CoPtNi3Al3 in Amm2 (+1.5% biaxial strain in the (010) plane, other dimensions held) was studied in DFT-PBEsol, where its calculated E$_{g}$ equals 0.00 eV.
FePd$_{5}$Sb in P4/mmm, No. 123 (uniaxial strain ∥ [110]: -0.75%) was studied in DFT-r2SCAN, where its calculated E$_{g}$ equals 0.00 eV.
Within DFT-HSE06, FeAlO$_{4}$ in I4$_{1}$md, No. 109 is found to have a heat of formation of -1.73 eV atom⁻¹.
Na$_{2}$TeO$_{4}$ in I4/mmm, No. 139 was studied in DFT-PBEsol, where its reciprocal of the direction-averaged inverse hole effective mass equals 1.817 mₑ, its modulus of rigidity (Hill average) equals 47.26 GPa, its Hill Young's modulus E$_{H}$ equals 121.0 GPa, its C11 equals 249.2 GPa and its C12 equals 15.60 GPa.
Within r2SCAN+D3(BJ)-ATM+SOC, BaMg$_{2}$Si$_{2}$O$_{7}$ in C2/c, No. 15 (uniaxial strain ∥ [100]: +2%) is found to have an effective mass of electrons of 0.43 mₑ.
Within AM05, MgBeCd2Te4 in P3m1 is found to have a cell volume per atom of 31.4 A^3/atom.
Within DFT-r2SCAN, KGaOSe in Pmm2 is found to have a unit-cell edge length a of 3.358 angstrom, a length of lattice vector b of 3.948 angstrom, a lattice parameter c of 6.734 angstrom, a density ρ of 3.790 g/cm³ and an average distance from each atom to its closest neighbor of 2.221 angstrom.
orthorhombic AgAlO$_{2}$ (under biaxial strain of +0.5% in the (001) plane) was studied in DFT-r2SCAN, where its median of the optical transition energies equals 8.401 eV, its elastic strain energy equals 0.201 meV per atom and its average in-plane stress (σ$_{xx}$ + σ$_{yy}$)/2 (tensile > 0) equals 0.695 GPa.
Y3Au in Cmcm was studied in DFT-r2SCAN, where its heat of formation equals -0.50 eV atom⁻¹.
Within DFT-PBEsol, Zn2AuAl in P4/mmm is found to have a modulus of rigidity (Hill average) of 16.19 GPa, a Hill Young's modulus E$_{H}$ of 46.24 GPa, a C11 of 149.2 GPa, a C12 of 95.31 GPa, a C13 of 80.85 GPa and a C33 of 153.7 GPa.
ScZr$_{4}$TiGe$_{4}$ in P4/m, No. 83 was studied in AM05, where its cell volume per atom equals 18.6 A^3/atom.
Within DFT (LDA), cubic K$_{2}$SnCl$_{6}$ in Fm-3m, No. 225 is found to have a calculated E$_{g}$ of 2.13 eV.
CHI3 in P63 (at 8 GPa) was studied in HSE06+D3, where its effective mass of electrons equals 0.41 mₑ.
Within DFT-HSE06, BaCd$_{2}$ in Imma, No. 74 is found to have a heat of formation of -0.35 eV atom⁻¹.
PbSn$_{4}$Se$_{5}$ in R-3m, No. 166 was studied in PET-MAD-S 1.6 (machine-learned potential), where its heat of formation equals -0.47 eV atom⁻¹.
Within rVV10, C$_{18}$H$_{14}$O$_{2}$Te$_{2}$ in P-1, No. 2 is found to have an effective mass of electrons of 0.65 mₑ.
Within r2SCAN+SOC, Ca6Cd2N in Fm-3m (-1% biaxial strain in the (111) plane) is found to have a near-Fermi-level density of states (DOS, window half-width ≈ 0.2 eV) of 0.718 states/eV per atom.
Within HSE06+D3(BJ), PtS2Cl6 in P-1 (at 2 GPa) is found to have an effective mass of electrons of 0.73 mₑ.
Within HSE06+D3, C$_{5}$H$_{9}$NO$_{6}$S in P-1, No. 2 (uniaxial [001] strain of +3%, laterally clamped) (remark: doubtful) is found to have a reciprocal of the direction-averaged inverse hole effective mass of 8.071 mₑ.
Ta$_{4}$MoTe$_{10}$ in R3m, No. 160 was studied in r2SCAN+rVV10, where its cell volume per atom equals 26.9 A^3/atom.
BaRu$_{3}$Cu$_{2}$ in P6/mmm, No. 191 was studied in DFT-HSE06, where its heat of formation equals 0.43 eV atom⁻¹.
Cs$_{2}$KRbMg$_{2}$Cd$_{2}$Sb$_{4}$ in Fmm2, No. 42 (uniaxial strain ∥ [100]: +2.4%) was studied in PET-OMAD-S (machine-learned potential), where its cell volume per atom equals 34.2 A^3/atom.
Within PET-OMat-S (machine-learned potential), Ba$_{2}$SrScO$_{6}$ in Fm-3m, No. 225 (remark: without LO-TO splitting) is found to have a highest optical phonon frequency at Γ of 607 1/cm.
Within rev-vdW-DF2, MoMnIrGe in F-43m, No. 216 (remark: doubtful) is found to have a heat of formation of -0.16 eV atom⁻¹.